Calculated properties

[LDA] BaAl2Po4 in I422: calculated bandgap energy = 0.95 eV